First-principles data

Ti3Ir2Ge3 in P-62m, neutral Ti-on-Ir antisite, 24-atom cell, from the pure elements by r2SCAN meta-GGA => formation energy 1.89 eV
scheelite-type YVO4 in I41/a, neutral O vacancy, 24-atom cell by r2SCAN meta-GGA (remark: doubtful: differences from other cells or methods may come from unequal k-meshes, smearings or other settings) => largest local spin magnetic moment μ_spin 1.223 μ_B
Zn₂Au₃Cu₃Ba₈ in No. 42 by TM (remark: doubtful: it includes the strain energy of another functional's geometry) => ΔHf -0.19 eV/atom
LiAg3Cl4 in I-42m, (100) surface, 14.5 Å film by DFT (PBEsol) => E_vac − E_CBM 5.33 eV
SnCdCu₂Se₂Te₂ in No. 42, silver-on-copper substitution (AgCu), 1/8 substitution by optB88-vdW (remark: doubtful: it includes the strain energy of another functional's geometry) => substitutional energy 0.16 eV
Al₃As₂Sb in No. 31, (010) slab, slab thickness = 12.4 Å by DFT-LDA => E_vac − E_VBM 5.20 eV
In3Ga3N5As in Cm by PET-OMat-S (machine-learned potential) => volume per atom 15.6 Å3/atom
Al₇AuLa₂ in No. 99, gallium-on-aluminum substitution (GaAl) (site 2 of 5), 1/28 substitution by r2SCAN+SOC (remark: doubtful: it includes the strain energy of another functional's geometry) => substitutional energy -0.40 eV
MAX-phase GaTi₂N by r2SCAN meta-GGA => density of electronic states g(E) within roughly 0.4 eV on either side of the Fermi level 0.416 states/eV per atom
Zn₁₁Ba₃ in No. 71 by DFT (PBEsol) => isotropic aggregate VS 1.667 km/s, Debye temperature ΘD from the average sound velocity 202.2 K
Bi₂ScS₄Cl in No. 12, iodine-on-sulfur substitution (IS) (next to 1 Bi and 2 Sc), 1/12 substitution by r2SCAN meta-GGA (remark: doubtful) => c 8.910 Å
IrBaNaH₆ in No. 216 by DFT-LDA => calculated largest energy gap near the Fermi level 3.046 eV, calculated energy of the lowest unoccupied state relative to the highest occupied state 3.046 eV
In₃Co₄Mn in No. 12 by HISS => magnetic moment 1.41 μB per atom
SrSn2Te3 in Pmc21, neutral Ar interstitial, 24-atom cell by DFT (PBEsol) => calculated largest energy gap near the Fermi level 0.418 eV, calculated energy of the lowest unoccupied state relative to the highest occupied state 0.418 eV
NiIr₂ in No. 139, (001) slab, slab thickness = 5.4 Å by vdW-DF3-opt1 => E_vac − EF 5.84 eV
La₄PoTe₃ in No. 221 by r2SCAN meta-GGA => incompressibility 56 GPa
NiMnSrAs₂ in No. 119, iron-on-manganese substitution (FeMn), 1/5 substitution by PBEsol+DMFT => maximum long-time d-shell magnetic moment in the paramagnetic phase 3.114 μ_B, largest instantaneous d-shell magnetic moment 3.382 μ_B
AlCuMg₁₄ in No. 187, neutral copper self-interstitial (Cuᵢ), 48-atom supercell, referenced to the pure elements by DFT-LDA (remark: doubtful: it includes the strain energy of another functional's geometry) => formation energy 0.00 eV
SnTi₂ in No. 139 by DFT-LDA => density of electronic states g(E) within roughly 0.2 eV on either side of the Fermi level 1.005 states/eV per atom, mean Fermi speed 1.937 10⁵ m/s
AuTa₃ in No. 123, (110) slab, slab thickness = 9.5 Å by HSE03 => E_vac − EF 4.67 eV
ScLaC in No. 59 by DFT (PBEsol) => incompressibility 44 GPa
AuRh₃Y₂ in No. 166, indium-on-gold substitution (InAu), 1/4 substitution by DFT-LDA (remark: doubtful: it includes the strain energy of another functional's geometry) => substitutional energy 0.18 eV
Mn₆YGe₆ in No. 191, arsenic-on-germanium substitution (AsGe) (site 2 of 3), dopant: As, 16.7% by DFT (PBEsol) => density of electronic states g(E) within roughly 0.4 eV on either side of the Fermi level 0.589 states/eV per atom, degree of spin polarisation around EF -0.79 %, total spin magnetic moment of the cell 10.95 μ_B, largest local spin magnetic moment μ_spin 1.940 μ_B
L12 Pt₃Cr in No. 221, indium-on-chromium substitution (InCr), 1/8 substitution by r2SCAN+rVV10 => substitutional energy -0.27 eV